| Formula | Space group | Method | Result |
|---|---|---|---|
| Bi3CsTi7 | P-3m1 | r²SCAN+rVV10 | mean specific surface energy of the Wulff polyhedron 0.39 J m-2; percentage area of the main crystallographic form in the equilibrium habit 76 %; ECS flatness 6.25; elongation of the crystal's equilibrium form 1; equilibrium morphology sphericity 0.56; formation energy of a 5 nm nanoparticle -0.116 eV/atom |
| As4RbRhRu3Sr | Pmm2 | r2SCAN meta-GGA | mean specific surface energy of the Wulff polyhedron 0.72 J m-2; percentage area of the main crystallographic form in the equilibrium habit 55 %; ECS flatness 3.16; elongation of the crystal's equilibrium form 1; equilibrium morphology sphericity 0.76; formation energy of a 5 nm nanoparticle -0.541 eV/atom |
| Rh | R3m | r2SCAN meta-GGA | mean specific surface energy of the Wulff polyhedron 1.81 J m-2; percentage area of the main crystallographic form in the equilibrium habit 41 %; ECS flatness 1.78; elongation of the crystal's equilibrium form 1; formation energy of a 5 nm nanoparticle 0.311 eV/atom |
| Ba2Pd3Th | Immm | r2SCAN meta-GGA | mean specific surface energy of the Wulff polyhedron 0.44 J m-2; percentage area of the main crystallographic form in the equilibrium habit 50 %; ECS flatness 2.28; elongation of the crystal's equilibrium form 1.05; equilibrium morphology sphericity 0.81; formation energy of a 5 nm nanoparticle -0.509 eV/atom |